* Sr<sub>2</sub>TiMnTe<sub>6</sub> in P-3m1, trigonal: MACE-MPA-0 (machine-learned potential) formation energy -0.85 eV/atom
* LaYTa<sub>2</sub>O<sub>8</sub> in C2, monoclinic: PBE formation energy -3.26 eV/atom